Simulation summary

gas-phase reaction HfCp(OtBu)3 → HfCp(OtBu)2 + OtBu; a collision-limit estimate on r2SCAN-D4//PBE0-D3(BJ) (remark: not checked against measurements); log10 of the upper-bound first-order rate constant (s⁻¹) in the high-pressure limit at 200 °C: -29.7; log10 of the upper-bound first-order rate constant (s⁻¹) in the high-pressure limit at 300 °C: -20.9; log10 of the upper-bound first-order rate constant (s⁻¹) in the high-pressure limit at 400 °C: -14.8
gas-phase reaction Ru(CO)4(N2) → Ru(CO)3(N2) + CO; a collision-limit estimate on ωB97M-V//PBE0-D3(BJ) (remark: not checked against measurements); log10 of the upper-bound first-order rate constant (s⁻¹) in the high-pressure limit at 200 °C: 6.5; log10 of the upper-bound first-order rate constant (s⁻¹) in the high-pressure limit at 300 °C: 8.5; log10 of the upper-bound first-order rate constant (s⁻¹) in the high-pressure limit at 400 °C: 10.0
gas-phase reaction SbBr3 → SbBr2 + Br; a collision-limit estimate on ωB97M(2)//PBE0-D3(BJ) (remark: not checked against measurements); log10 of the upper-bound first-order rate constant (s⁻¹) in the high-pressure limit at 200 °C: -12.6; log10 of the upper-bound first-order rate constant (s⁻¹) in the high-pressure limit at 300 °C: -7.4; log10 of the upper-bound first-order rate constant (s⁻¹) in the high-pressure limit at 400 °C: -3.8
gas-phase reaction ZrH4 → ZrH3 + H; a collision-limit estimate on PBE0-D3(BJ) (remark: not checked against measurements); log10 of the upper-bound first-order rate constant (s⁻¹) in the high-pressure limit at 200 °C: -14.9; log10 of the upper-bound first-order rate constant (s⁻¹) in the high-pressure limit at 300 °C: -9.3; log10 of the upper-bound first-order rate constant (s⁻¹) in the high-pressure limit at 400 °C: -5.4
gas-phase reaction SiMe3F → SiMe2F + Me; a collision-limit estimate on ωB97M(2)//PBE0-D3(BJ) (remark: not checked against measurements); log10 of the upper-bound first-order rate constant (s⁻¹) in the high-pressure limit at 200 °C: -25.6; log10 of the upper-bound first-order rate constant (s⁻¹) in the high-pressure limit at 300 °C: -17.8; log10 of the upper-bound first-order rate constant (s⁻¹) in the high-pressure limit at 400 °C: -12.4
gas-phase reaction [SrI2]2 → 2 SrI2; a collision-limit estimate on r2SCAN-D4//PBE0-D3(BJ) (remark: not checked against measurements); log10 of the upper-bound first-order rate constant (s⁻¹) in the high-pressure limit at 200 °C: -4.1; log10 of the upper-bound first-order rate constant (s⁻¹) in the high-pressure limit at 300 °C: -0.1; log10 of the upper-bound first-order rate constant (s⁻¹) in the high-pressure limit at 400 °C: 2.8
gas-phase reaction HfF4(OMe2) → HfF4 + Me2O; a collision-limit estimate on r2SCAN-D4//PBE0-D3(BJ) (remark: not checked against measurements); log10 of the upper-bound first-order rate constant (s⁻¹) in the high-pressure limit at 200 °C: 8.1; log10 of the upper-bound first-order rate constant (s⁻¹) in the high-pressure limit at 300 °C: 9.7; log10 of the upper-bound first-order rate constant (s⁻¹) in the high-pressure limit at 400 °C: 10.8
gas-phase reaction SbBr2 → SbBr + Br; a collision-limit estimate on CCSD(T)//PBE0-D3(BJ) (remark: not checked against measurements); log10 of the upper-bound first-order rate constant (s⁻¹) in the high-pressure limit at 200 °C: -12.5; log10 of the upper-bound first-order rate constant (s⁻¹) in the high-pressure limit at 300 °C: -7.7; log10 of the upper-bound first-order rate constant (s⁻¹) in the high-pressure limit at 400 °C: -4.2
gas-phase reaction TiCpMe3 → TiCpMe2 + Me; a collision-limit estimate on r2SCAN-D4//PBE0-D3(BJ) (remark: not checked against measurements); log10 of the upper-bound first-order rate constant (s⁻¹) in the high-pressure limit at 200 °C: -7.7; log10 of the upper-bound first-order rate constant (s⁻¹) in the high-pressure limit at 300 °C: -3.3; log10 of the upper-bound first-order rate constant (s⁻¹) in the high-pressure limit at 400 °C: -0.2
gas-phase reaction Ti(NMe2)3(OEt) → Ti(NMe2)2(OEt) + NMe2; a collision-limit estimate on ωB97M-V//PBE0-D3(BJ) (remark: not checked against measurements; unsure, as CCSD(T) disagrees); log10 of the upper-bound first-order rate constant (s⁻¹) in the high-pressure limit at 200 °C: -13.6; log10 of the upper-bound first-order rate constant (s⁻¹) in the high-pressure limit at 300 °C: -7.7; log10 of the upper-bound first-order rate constant (s⁻¹) in the high-pressure limit at 400 °C: -3.6
gas-phase reaction GePhCl3 → GeCl3 + Ph; a collision-limit estimate on ωB97M(2)//PBE0-D3(BJ) (remark: not checked against measurements); log10 of the upper-bound first-order rate constant (s⁻¹) in the high-pressure limit at 200 °C: -22.2; log10 of the upper-bound first-order rate constant (s⁻¹) in the high-pressure limit at 300 °C: -14.9; log10 of the upper-bound first-order rate constant (s⁻¹) in the high-pressure limit at 400 °C: -9.8
gas-phase reaction ReO3(NEt2) → ReO3 + NEt2; a collision-limit estimate on ωB97M-V//PBE0-D3(BJ) (remark: not checked against measurements); log10 of the upper-bound first-order rate constant (s⁻¹) in the high-pressure limit at 200 °C: -18.2; log10 of the upper-bound first-order rate constant (s⁻¹) in the high-pressure limit at 300 °C: -11.6; log10 of the upper-bound first-order rate constant (s⁻¹) in the high-pressure limit at 400 °C: -7.0
gas-phase reaction AlMe2Cl(AsH3) → AlMe2Cl + AsH3; a collision-limit estimate on ωB97M(2)//PBE0-D3(BJ) (remark: not checked against measurements; at the collision or kT/h limit); log10 of the upper-bound first-order rate constant (s⁻¹) in the high-pressure limit at 200 °C: 13.0
the gas-phase reaction TiCp2I2 → TiCp2I + I; a collision-limit estimate on ωB97M(2)//PBE0-D3(BJ) (remark: not checked against measurements); log10 of the upper-bound first-order rate constant (s⁻¹) in the high-pressure limit at 200 °C: -4.9; log10 of the upper-bound first-order rate constant (s⁻¹) in the high-pressure limit at 300 °C: -1.1; log10 of the upper-bound first-order rate constant (s⁻¹) in the high-pressure limit at 400 °C: 1.7
gas-phase reaction Hf(tBu)(OMe)3 → Hf(OMe)3 + tBu; a collision-limit estimate on ωB97M(2)//PBE0-D3(BJ) (remark: not checked against measurements); log10 of the upper-bound first-order rate constant (s⁻¹) in the high-pressure limit at 200 °C: -9.0; log10 of the upper-bound first-order rate constant (s⁻¹) in the high-pressure limit at 300 °C: -3.7; log10 of the upper-bound first-order rate constant (s⁻¹) in the high-pressure limit at 400 °C: 0.1
gas-phase reaction Hf(NH2)2(NMe2)2 → Hf(NH2)2(NMe2) + NMe2; a collision-limit estimate on CCSD(T)//PBE0-D3(BJ) (remark: not checked against measurements); log10 of the upper-bound first-order rate constant (s⁻¹) in the high-pressure limit at 200 °C: -23.9; log10 of the upper-bound first-order rate constant (s⁻¹) in the high-pressure limit at 300 °C: -16.4; log10 of the upper-bound first-order rate constant (s⁻¹) in the high-pressure limit at 400 °C: -11.1
gas-phase reaction [InCl2(NMe2)]2 → 2 InCl2(NMe2); a collision-limit estimate on PBE0-D3(BJ) (remark: not checked against measurements); log10 of the upper-bound first-order rate constant (s⁻¹) in the high-pressure limit at 200 °C: -5.9; log10 of the upper-bound first-order rate constant (s⁻¹) in the high-pressure limit at 300 °C: -1.3; log10 of the upper-bound first-order rate constant (s⁻¹) in the high-pressure limit at 400 °C: 1.8
gas-phase reaction SiH3(NHEt) → SiH3 + NHEt; a collision-limit estimate on ωB97M-V//PBE0-D3(BJ) (remark: not checked against measurements); log10 of the upper-bound first-order rate constant (s⁻¹) in the high-pressure limit at 200 °C: -26.1; log10 of the upper-bound first-order rate constant (s⁻¹) in the high-pressure limit at 300 °C: -18.3; log10 of the upper-bound first-order rate constant (s⁻¹) in the high-pressure limit at 400 °C: -12.9
gas-phase reaction MoMeF5 → MoF5 + Me; a collision-limit estimate on ωB97M(2)//PBE0-D3(BJ) (remark: not checked against measurements); log10 of the upper-bound first-order rate constant (s⁻¹) in the high-pressure limit at 200 °C: 6.9; log10 of the upper-bound first-order rate constant (s⁻¹) in the high-pressure limit at 300 °C: 9.0; log10 of the upper-bound first-order rate constant (s⁻¹) in the high-pressure limit at 400 °C: 10.4
gas-phase reaction [NbI5]2 → 2 NbI5; a collision-limit estimate on ωB97M(2)//PBE0-D3(BJ) (remark: not checked against measurements); log10 of the upper-bound first-order rate constant (s⁻¹) in the high-pressure limit at 200 °C: 10.6; log10 of the upper-bound first-order rate constant (s⁻¹) in the high-pressure limit at 300 °C: 12.4
gas-phase reaction Zr(NMe2)3(OH) → Zr(NMe2)2(OH) + NMe2; a collision-limit estimate on ωB97M(2)//PBE0-D3(BJ) (remark: not checked against measurements); log10 of the upper-bound first-order rate constant (s⁻¹) in the high-pressure limit at 200 °C: -21.8; log10 of the upper-bound first-order rate constant (s⁻¹) in the high-pressure limit at 300 °C: -14.7; log10 of the upper-bound first-order rate constant (s⁻¹) in the high-pressure limit at 400 °C: -9.7
the gas-phase reaction InCl3(OH2) → InCl3 + H2O; a collision-limit estimate on ωB97M(2)//PBE0-D3(BJ) (remark: not checked against measurements); log10 of the upper-bound first-order rate constant (s⁻¹) in the high-pressure limit at 200 °C: 7.7; log10 of the upper-bound first-order rate constant (s⁻¹) in the high-pressure limit at 300 °C: 9.2; log10 of the upper-bound first-order rate constant (s⁻¹) in the high-pressure limit at 400 °C: 10.2
the gas-phase reaction MnCp2 → MnCp + Cp; a collision-limit estimate on CCSD(T)//PBE0-D3(BJ) (remark: not checked against measurements; a ground state's spin is unsure); log10 of the upper-bound first-order rate constant (s⁻¹) in the high-pressure limit at 200 °C: -14.6; log10 of the upper-bound first-order rate constant (s⁻¹) in the high-pressure limit at 300 °C: -8.8; log10 of the upper-bound first-order rate constant (s⁻¹) in the high-pressure limit at 400 °C: -4.8
gas-phase reaction ZrCp(NEt2)3 → ZrCp(NEt2)2 + NEt2; a collision-limit estimate on PBE0-D3(BJ) (remark: not checked against measurements); log10 of the upper-bound first-order rate constant (s⁻¹) in the high-pressure limit at 200 °C: -14.1; log10 of the upper-bound first-order rate constant (s⁻¹) in the high-pressure limit at 300 °C: -8.0; log10 of the upper-bound first-order rate constant (s⁻¹) in the high-pressure limit at 400 °C: -3.7
gas-phase reaction In(MeCp) → In + MeCp; a collision-limit estimate on ωB97M(2)//PBE0-D3(BJ) (remark: not checked against measurements; spin-orbit coupling is treated only roughly); log10 of the upper-bound first-order rate constant (s⁻¹) in the high-pressure limit at 200 °C: -17.3; log10 of the upper-bound first-order rate constant (s⁻¹) in the high-pressure limit at 300 °C: -11.4; log10 of the upper-bound first-order rate constant (s⁻¹) in the high-pressure limit at 400 °C: -7.2
gas-phase reaction Cr(CO)5(PEt3) → Cr(CO)5 + PEt3; a collision-limit estimate on ωB97M-V//PBE0-D3(BJ) (remark: not checked against measurements); log10 of the upper-bound first-order rate constant (s⁻¹) in the high-pressure limit at 200 °C: -2.2; log10 of the upper-bound first-order rate constant (s⁻¹) in the high-pressure limit at 300 °C: 1.7; log10 of the upper-bound first-order rate constant (s⁻¹) in the high-pressure limit at 400 °C: 4.4
gas-phase reaction Bi(NHMe)3 → Bi(NHMe)2 + NHMe; a collision-limit estimate on ωB97M-V//PBE0-D3(BJ) (remark: not checked against measurements); log10 of the upper-bound first-order rate constant (s⁻¹) in the high-pressure limit at 200 °C: -4.0; log10 of the upper-bound first-order rate constant (s⁻¹) in the high-pressure limit at 300 °C: 0.0; log10 of the upper-bound first-order rate constant (s⁻¹) in the high-pressure limit at 400 °C: 2.9
gas-phase reaction ScCp2(vinyl) → ScCp2 + vinyl; a collision-limit estimate on CCSD(T)//PBE0-D3(BJ) (remark: not checked against measurements); log10 of the upper-bound first-order rate constant (s⁻¹) in the high-pressure limit at 200 °C: -15.1; log10 of the upper-bound first-order rate constant (s⁻¹) in the high-pressure limit at 300 °C: -9.1; log10 of the upper-bound first-order rate constant (s⁻¹) in the high-pressure limit at 400 °C: -4.9
gas-phase reaction ZrCl3(NiPr2) → ZrCl3 + NiPr2; a collision-limit estimate on r2SCAN-D4//PBE0-D3(BJ) (remark: not checked against measurements); log10 of the upper-bound first-order rate constant (s⁻¹) in the high-pressure limit at 200 °C: -20.1; log10 of the upper-bound first-order rate constant (s⁻¹) in the high-pressure limit at 300 °C: -13.1; log10 of the upper-bound first-order rate constant (s⁻¹) in the high-pressure limit at 400 °C: -8.2
gas-phase reaction PMe2 → PMe + Me; a collision-limit estimate on r2SCAN-D4//PBE0-D3(BJ) (remark: not checked against measurements); log10 of the upper-bound first-order rate constant (s⁻¹) in the high-pressure limit at 200 °C: -12.0; log10 of the upper-bound first-order rate constant (s⁻¹) in the high-pressure limit at 300 °C: -6.9; log10 of the upper-bound first-order rate constant (s⁻¹) in the high-pressure limit at 400 °C: -3.3
the gas-phase reaction InMe2(NHtBu) → InMe2 + NHtBu; a collision-limit estimate on CCSD(T)//PBE0-D3(BJ) (remark: not checked against measurements); log10 of the upper-bound first-order rate constant (s⁻¹) in the high-pressure limit at 200 °C: -13.3; log10 of the upper-bound first-order rate constant (s⁻¹) in the high-pressure limit at 300 °C: -7.4; log10 of the upper-bound first-order rate constant (s⁻¹) in the high-pressure limit at 400 °C: -3.3
gas-phase reaction AlH3(NCMe) → AlH3 + MeCN, NCMe: acetonitrile; a collision-limit estimate on ωB97M-V//PBE0-D3(BJ) (remark: not checked against measurements); log10 of the upper-bound first-order rate constant (s⁻¹) in the high-pressure limit at 200 °C: 7.3; log10 of the upper-bound first-order rate constant (s⁻¹) in the high-pressure limit at 300 °C: 8.9; log10 of the upper-bound first-order rate constant (s⁻¹) in the high-pressure limit at 400 °C: 10.1